ScInS<sub>3</sub> (space group No. 70) by r2SCANh -> calculated direct gap E<sub>g</sub>^dir 2.63 eV, calculated E<sub>g</sub> (with SOC) 2.42 eV, theoretical density 3.81 g/cm^3, signed distance to the hull of all other phases (positive above) 64 meV per atom
Ba<sub>2</sub>S<sub>3</sub> (space group No. 109) by r2SCAN -> volume 29.2 Å3/atom
Ti2CoNi (space group P4/mmm), (212) surface by r2SCAN -> E<sub>vac</sub> − E<sub>F</sub> 3.77 eV
Ta<sub>2</sub>Si (space group No. 140) by r2SCAN -> shear modulus G 123.9 GPa, E-modulus 315 GPa
ilmenite-type ZnGeO<sub>3</sub> (space group No. 148) by AFQMC on cohesion (against r2SCAN) -> AFQMC correction to the cohesive energy 0.02 eV atom⁻¹
CeZrF<sub>7</sub>(001) surface (space group No. 4) by r2SCAN+rVV10 -> ionization energy 5.49 eV
La3SbN2 (space group Pmmn) by r2SCAN+rVV10 -> ΔH<sub>f</sub> -1.58 eV atom⁻¹
BaFe2P2 (space group I4/mmm) by r2SCAN -> ΔH<sub>f</sub> -0.81 eV atom⁻¹